In2Zn3O6 (R3m, no. 160), (0001) plane strained biaxially by -1.5%; PBEsol; average volume per atom 12.5 A^3/atom